First-principles data

## Y2OS2 in P21/c
DFT-r2SCAN results
44 component of the elastic stiffness tensor in Voigt notation: 51.2 GPa
55 component of the elastic stiffness tensor in Voigt notation: 40.1 GPa
66 component of the elastic stiffness tensor in Voigt notation: 58.4 GPa
15 component of the elastic stiffness tensor in Voigt notation: -12.5 GPa
25 component of the elastic stiffness tensor in Voigt notation: -2.0 GPa
35 component of the elastic stiffness tensor in Voigt notation: -6.7 GPa